Relaxed structures from a DFT study of RuSi (Pm-3m); in compression along [110]

They can include metastable forms, forms that only their symmetry keeps from distorting, and reference structures, such as a clean host or a free molecule. Many lattices were held, and may come from another functional.

The crystal (RuSi), relaxed in r2SCAN with its compressive strain held at 0.8% and its other strains free:
{"group": "Cmmm", "cell": {"a": 4.087, "b": 4.14, "c": 2.916}, "sites": [["Ru", "2a", 0, 0, 0], ["Si", "2c", 0, 0.5, 0.5]]}

The crystal (RuSi), relaxed in r2SCAN with its compressive strain held at 2% and its other strains free:
{"group": "Cmmm", "cell": {"a": 4.037, "b": 4.169, "c": 2.921}, "sites": [["Ru", "2a", 0, 0, 0], ["Si", "2c", 0, 0.5, 0.5]]}

The crystal (RuSi), relaxed in r2SCAN with its compressive strain held at 4% and its other strains free:
{"group": "Cmmm", "cell": {"a": 3.955, "b": 4.213, "c": 2.934}, "sites": [["Ru", "2a", 0, 0, 0], ["Si", "2c", 0, 0.5, 0.5]]}

The crystal (RuSi), relaxed in r2SCAN with its compressive strain held at 6% and its other strains free:
{"group": "Cmmm", "cell": {"a": 3.873, "b": 4.259, "c": 2.951}, "sites": [["Ru", "2a", 0, 0, 0], ["Si", "2c", 0, 0.5, 0.5]]}

The crystal (RuSi), relaxed in r2SCAN with its compressive strain held at 8% and its other strains free:
{"group": "Cmmm", "cell": {"a": 3.79, "b": 4.303, "c": 2.971}, "sites": [["Ru", "2a", 0, 0, 0], ["Si", "2c", 0, 0.5, 0.5]]}

The crystal (RuSi), relaxed in r2SCAN with its compressive strain held at 10% and its other strains free:
{"group": "Cmmm", "cell": {"a": 3.708, "b": 4.342, "c": 3.006}, "sites": [["Ru", "2a", 0, 0, 0], ["Si", "2c", 0, 0.5, 0.5]]}

The crystal (RuSi), relaxed in r2SCAN with its compressive strain held at 14% and its other strains free:
{"group": "Cmmm", "cell": {"a": 3.543, "b": 4.378, "c": 3.148}, "sites": [["Ru", "2a", 0, 0, 0], ["Si", "2c", 0, 0.5, 0.5]]}

The crystal (RuSi), relaxed in r2SCAN with its compressive strain held at 16% and its other strains free:
{"group": "Cmmm", "cell": {"a": 3.461, "b": 4.396, "c": 3.245}, "sites": [["Ru", "2a", 0, 0, 0], ["Si", "2c", 0, 0.5, 0.5]]}

The crystal (RuSi), relaxed in r2SCAN with its compressive strain held at 12.88% and its other strains free:
{"group": "Cmmm", "cell": {"a": 3.589, "b": 4.371, "c": 3.101}, "sites": [["Ru", "2a", 0, 0, 0], ["Si", "2c", 0, 0.5, 0.5]]}

The crystal (RuSi), relaxed in r2SCAN with its compressive strain held at 12% and its other strains free:
{"group": "Cmmm", "cell": {"a": 3.625, "b": 4.365, "c": 3.065}, "sites": [["Ru", "2a", 0, 0, 0], ["Si", "2c", 0, 0.5, 0.5]]}

The crystal (RuSi), relaxed in PBEsol with its compressive strain held at 0.8% and its other strains free:
{"group": "Cmmm", "cell": {"a": 4.084, "b": 4.137, "c": 2.914}, "sites": [["Ru", "2a", 0, 0, 0], ["Si", "2c", 0, 0.5, 0.5]]}

The crystal (RuSi), relaxed in PBEsol with its compressive strain held at 2% and its other strains free:
{"group": "Cmmm", "cell": {"a": 4.034, "b": 4.164, "c": 2.92}, "sites": [["Ru", "2a", 0, 0, 0], ["Si", "2c", 0, 0.5, 0.5]]}

The crystal (RuSi), relaxed in PBEsol with its compressive strain held at 4% and its other strains free:
{"group": "Cmmm", "cell": {"a": 3.952, "b": 4.207, "c": 2.932}, "sites": [["Ru", "2a", 0, 0, 0], ["Si", "2c", 0, 0.5, 0.5]]}

The crystal (RuSi), relaxed in PBEsol with its compressive strain held at 6% and its other strains free:
{"group": "Cmmm", "cell": {"a": 3.87, "b": 4.251, "c": 2.949}, "sites": [["Ru", "2a", 0, 0, 0], ["Si", "2c", 0, 0.5, 0.5]]}

The crystal (RuSi), relaxed in PBEsol with its compressive strain held at 8% and its other strains free:
{"group": "Cmmm", "cell": {"a": 3.787, "b": 4.294, "c": 2.971}, "sites": [["Ru", "2a", 0, 0, 0], ["Si", "2c", 0, 0.5, 0.5]]}

The crystal (RuSi), relaxed in PBEsol with its compressive strain held at 10% and its other strains free:
{"group": "Cmmm", "cell": {"a": 3.705, "b": 4.332, "c": 3.007}, "sites": [["Ru", "2a", 0, 0, 0], ["Si", "2c", 0, 0.5, 0.5]]}

The crystal (RuSi), relaxed in PBEsol with its compressive strain held at 12% and its other strains free:
{"group": "Cmmm", "cell": {"a": 3.623, "b": 4.355, "c": 3.065}, "sites": [["Ru", "2a", 0, 0, 0], ["Si", "2c", 0, 0.5, 0.5]]}

The crystal (RuSi), relaxed in PBEsol with its compressive strain held at 14% and its other strains free:
{"group": "Cmmm", "cell": {"a": 3.54, "b": 4.364, "c": 3.149}, "sites": [["Ru", "2a", 0, 0, 0], ["Si", "2c", 0, 0.5, 0.5]]}

The crystal (RuSi), relaxed in PBEsol with its compressive strain held at 16% and its other strains free:
{"group": "Cmmm", "cell": {"a": 3.458, "b": 4.384, "c": 3.247}, "sites": [["Ru", "2a", 0, 0, 0], ["Si", "2c", 0, 0.5, 0.5]]}

The crystal (RuSi), relaxed in PBEsol with its compressive strain held at 12.88% and its other strains free:
{"group": "Cmmm", "cell": {"a": 3.586, "b": 4.36, "c": 3.101}, "sites": [["Ru", "2a", 0, 0, 0], ["Si", "2c", 0, 0.5, 0.5]]}

The crystal (RuSi), relaxed in RPBE with its compressive strain held at 0.8% and its other strains free:
{"group": "Cmmm", "cell": {"a": 4.136, "b": 4.19, "c": 2.951}, "sites": [["Ru", "2a", 0, 0, 0], ["Si", "2c", 0, 0.5, 0.5]]}

The crystal (RuSi), relaxed in RPBE with its compressive strain held at 2% and its other strains free:
{"group": "Cmmm", "cell": {"a": 4.086, "b": 4.22, "c": 2.956}, "sites": [["Ru", "2a", 0, 0, 0], ["Si", "2c", 0, 0.5, 0.5]]}

The crystal (RuSi), relaxed in RPBE with its compressive strain held at 4% and its other strains free:
{"group": "Cmmm", "cell": {"a": 4.003, "b": 4.268, "c": 2.967}, "sites": [["Ru", "2a", 0, 0, 0], ["Si", "2c", 0, 0.5, 0.5]]}

The crystal (RuSi), relaxed in RPBE with its compressive strain held at 6% and its other strains free:
{"group": "Cmmm", "cell": {"a": 3.919, "b": 4.311, "c": 2.985}, "sites": [["Ru", "2a", 0, 0, 0], ["Si", "2c", 0, 0.5, 0.5]]}

The crystal (RuSi), relaxed in RPBE with its compressive strain held at 8% and its other strains free:
{"group": "Cmmm", "cell": {"a": 3.836, "b": 4.358, "c": 3.006}, "sites": [["Ru", "2a", 0, 0, 0], ["Si", "2c", 0, 0.5, 0.5]]}

The crystal (RuSi), relaxed in RPBE with its compressive strain held at 10% and its other strains free:
{"group": "Cmmm", "cell": {"a": 3.753, "b": 4.4, "c": 3.04}, "sites": [["Ru", "2a", 0, 0, 0], ["Si", "2c", 0, 0.5, 0.5]]}

The crystal (RuSi), relaxed in RPBE with its compressive strain held at 12% and its other strains free:
{"group": "Cmmm", "cell": {"a": 3.669, "b": 4.429, "c": 3.096}, "sites": [["Ru", "2a", 0, 0, 0], ["Si", "2c", 0, 0.5, 0.5]]}

The crystal (RuSi), relaxed in RPBE with its compressive strain held at 16% and its other strains free:
{"group": "Cmmm", "cell": {"a": 3.503, "b": 4.461, "c": 3.279}, "sites": [["Ru", "2a", 0, 0, 0], ["Si", "2c", 0, 0.5, 0.5]]}

The crystal (RuSi), relaxed in RPBE with its compressive strain held at 15% and its other strains free:
{"group": "Cmmm", "cell": {"a": 3.544, "b": 4.446, "c": 3.23}, "sites": [["Ru", "2a", 0, 0, 0], ["Si", "2c", 0, 0.5, 0.5]]}

The crystal (RuSi), relaxed in RPBE with its compressive strain held at 14.5% and its other strains free:
{"group": "Cmmm", "cell": {"a": 3.565, "b": 4.445, "c": 3.204}, "sites": [["Ru", "2a", 0, 0, 0], ["Si", "2c", 0, 0.5, 0.5]]}

The crystal (RuSi), relaxed in RPBE with its compressive strain held at 13.1% and its other strains free:
{"group": "Cmmm", "cell": {"a": 3.623, "b": 4.438, "c": 3.14}, "sites": [["Ru", "2a", 0, 0, 0], ["Si", "2c", 0, 0.5, 0.5]]}

The crystal (RuSi), relaxed in RPBE with its compressive strain held at 13.55% and its other strains free:
{"group": "Cmmm", "cell": {"a": 3.605, "b": 4.44, "c": 3.159}, "sites": [["Ru", "2a", 0, 0, 0], ["Si", "2c", 0, 0.5, 0.5]]}

The crystal (RuSi), relaxed in RPBE with its compressive strain held at 14% and its other strains free:
{"group": "Cmmm", "cell": {"a": 3.586, "b": 4.444, "c": 3.18}, "sites": [["Ru", "2a", 0, 0, 0], ["Si", "2c", 0, 0.5, 0.5]]}
